| crystal | case | method | remark | result |
|---|---|---|---|---|
| bare CoSi2(111), ending in a Si-Co-Si trilayer | surface Si atom (bonded to H, 3 Co and 2 Si; level with the adsorbate-free surface's top heavy atom) beside reacted trisilylamine (split into H7NSi3 (on Co and Si), H (on Co) and H (on Co and Si)), coverage 0.91 per nm² | RPBE ΔSCF on r2SCAN+rVV10 geometries | its lab check passed, but had no case like this; other products may be lower | Si 2p3/2 BE (vs. EF, one-point calibration to experiment) 99.28 eV; XPS chemical shift of Si 2p3/2 from the substrate component -0.21 eV |
| H/Si(100)-(2×1) (1 ML, one H per dimer atom) | surface Si atom (bonded to H and Si, and to 2 O of the adsorbate; 1.2 Å above the adsorbate-free surface's top heavy atom) beside reacted RuO4 (split into O2Ru (on Si) and 2 × O (on Si)), coverage 0.85 per nm² | PBEsol ΔSCF on r2SCAN+rVV10 geometries | its lab check passed, but had no case like this; other products may be lower | Si 2p3/2 XPS binding energy referred to the vacuum level of the surface before adsorption and calibrated to a single measured peak 105.61 eV; XPS chemical shift of Si 2p3/2 from the substrate component 1.62 eV |
| pristine (001) facet of C54-type TiSi2 | surface Si atom (bonded to 2 Si and 4 Ti, and to C of the adsorbate; 0.1 Å above the adsorbate-free surface's top heavy atom) beside intact adsorbed pyrrole, coverage 0.64 per nm² | PBEsol ΔSCF on r2SCAN+rVV10 geometries | its lab check passed, but had no case like this; the thin slab distorts; the surface is metastable, as it has a lower form | Si 2p3/2 BE (vs. EF, one-point calibration to experiment) 99.43 eV; XPS chemical shift of Si 2p3/2 from the substrate component 0.28 eV |
| adsorbate-free Ir (111) facet | Si atom (in ClSi; bonded to Cl, and to 3 Ir of the surface) of reacted SiCl2 (split into ClSi (on Ir) and Cl (on Ir)), coverage 0.98 per nm² | RPBE ΔSCF on r2SCAN+rVV10 geometries | its lab check passed, but had no case like this; other products may be lower | Si 2p3/2 BE (vs. EF, one-point calibration to experiment) 99.82 eV |
| adsorbate-free Ru (0001) facet | Si atom (bonded to 3 Ru of the surface) of the adsorbed product of the step SiH2Cl* → SiH2* + Cl* (earlier: SiH2Cl2 dissociates at its bond to Cl), coverage 0.99 per nm² | r2SCAN ΔSCF on r2SCAN+rVV10 geometries | its lab check passed, but had no case like this; two H had left the Si atom beforehand, which the equation doesn't show; the product may have lower forms | Si 2p3/2 BE (vs. EF, one-point calibration to experiment) 98.37 eV |
| a-SiO2 (4.1 Si-CH3/nm²) | surface Si atom (bonded to 2 O and C, and to F of the adsorbate; 0.4 Å below the adsorbate-free surface's top heavy atom) beside reacted XeF2 (split into Xe (with no bond to the surface), CH3F (with CH3 from the slab, with no bond to the surface) and F (on Si)), coverage 0.69 per nm² | r2SCAN ΔSCF on r2SCAN+rVV10 geometries | its lab check passed, but had no case like this; one small patch, and a learned potential made the glass; other products may be lower | Si 2p3/2 XPS binding energy referred to the vacuum level of the surface before adsorption and calibrated to a single measured peak 107.82 eV; XPS chemical shift of Si 2p3/2 from the substrate component -0.27 eV; ΔBE_initial(Si 2p3/2) vs. substrate peak -0.49 eV; final-state contribution to the Si 2p3/2 core-level shift relative to the substrate peak 0.22 eV |
| AlN(0001) with 75% NH2 and 25% NH3 on the top-layer Al sites | Si atom (in Cl3Si; bonded to 3 Cl, and to N of the surface) of reacted SiCl4 (split into Cl3H2NSi (with NH2 from the slab, with no bond to the surface) and Cl (on Al)), coverage 1.00 per nm² | HSE06 ΔSCF on r2SCAN+rVV10 geometries | its lab check passed, but had no case like this; the slab has an unscreened polarization field; the slab's own field lowers the top's lines by roughly 0.55 eV against the substrate's; other products may be lower | Si 2p3/2 XPS binding energy referred to the vacuum level of the surface before adsorption and calibrated to a single measured peak 107.76 eV |
| adsorbate-free Co (0001) facet | Si atom (in C2H6Si; bonded to 2 C, and to 3 Co of the surface) of reacted SiMe3Cl (split into C2H6Si (on Co), CH3 (on Co) and Cl (on Co)), coverage 1.19 per nm² | r2SCAN ΔSCF on r2SCAN+rVV10 geometries | its lab check passed, but had no case like this; other products may be lower | Si 2p3/2 BE (vs. EF, one-point calibration to experiment) 99.16 eV |
| gaseous hexamethyldisilazane (SiMe3(NHSiMe3)) | Si atom (bonded to N and 3 C; one of 2 alike), isolated molecule | PBEsol ΔSCF on r2SCAN+rVV10 geometries | - | vacuum-referenced Si 2p3/2 core-level binding energy calibrated against one experimental peak 105.89 eV; ΔEB(Si 2p3/2) relative to Si bound to 4 H in SiH4(g) -1.21 eV |
| adsorbate-free Mo (110) facet | Si atom (bonded to 2 H and 2 Cl, and to 3 Mo of the surface) of intact adsorbed SiH2Cl2, coverage 0.89 per nm² | r2SCAN ΔSCF on r2SCAN+rVV10 geometries | its lab check passed, but had no case like this; at best metastable, as a reacted form is lower | Si 2p3/2 BE (vs. EF, one-point calibration to experiment) 101.03 eV |
| β-Si3N4(0001) with 6.0 F and 6.0 NH per nm² | surface Si atom (bonded to F and 2 N, and to F of the adsorbate; 0.4 Å below the adsorbate-free surface's top heavy atom) beside reacted F2 (split into F (on N) and F (on Si)), coverage 0.67 per nm² | r2SCAN ΔSCF on r2SCAN+rVV10 geometries | its lab check passed, but had no case like this; other products may be lower | Si 2p3/2 XPS binding energy referred to the vacuum level of the surface before adsorption and calibrated to a single measured peak 108.00 eV; XPS chemical shift of Si 2p3/2 from the substrate component 1.21 eV; ΔBE_initial(Si 2p3/2) vs. substrate peak 0.44 eV; final-state contribution to the Si 2p3/2 core-level shift relative to the substrate peak 0.77 eV |
| hydroxylated α-Al2O3(0001), with 15.3 bridging OH per nm² | Si atom (in Cl2HSi; bonded to H and 2 Cl, and to O of the surface) of the adsorbed product of the step O-H* + SiHCl3 → O-SiHCl2* + HCl, coverage 0.73 per nm² | HSE06 ΔSCF on r2SCAN+rVV10 geometries | its lab check passed, but had no case like this; the product may have lower forms | Si 2p3/2 XPS binding energy referred to the vacuum level of the surface before adsorption and calibrated to a single measured peak 106.82 eV |
| pristine NiSi(010) in the Pnma setting with b as the smallest lattice parameter | surface Si atom (bonded to H, 4 Ni and Si; 0.1 Å below the adsorbate-free surface's top heavy atom) beside intact adsorbed SiH3Cl, coverage 0.89 per nm² | r2SCAN ΔSCF on r2SCAN+rVV10 geometries | its lab check passed, but had no case like this; the thin slab distorts; the surface is metastable, as it has a lower form; partly dissociated, with a bond stretched by over 18%; at best metastable, as a reacted form is lower | Si 2p3/2 BE (vs. EF, one-point calibration to experiment) 99.60 eV; XPS chemical shift of Si 2p3/2 from the substrate component 0.03 eV; ΔBE_initial(Si 2p3/2) vs. substrate peak 0.05 eV; final-state contribution to the Si 2p3/2 core-level shift relative to the substrate peak -0.02 eV |
| amorphous HfO2 with a surface OH density of 6.7 nm⁻² | Si atom (in C3H9Si; bonded to 3 C, and to O of the surface) of the adsorbed product of the step O-H* + SiMe3(NMe2) → O-SiMe3* + HNMe2, coverage 0.84 per nm² | PBEsol ΔSCF on r2SCAN+rVV10 geometries | its lab check passed, but had no case like this; one small patch, and a learned potential made the glass; the product may have lower forms | Si 2p3/2 XPS binding energy referred to the vacuum level of the surface before adsorption and calibrated to a single measured peak 105.09 eV |